crystal & symmetry & method & net moment [μB per atom] \\
\hline
Cs2(PF6)I & P312 & r2SCANh & 0.00 \\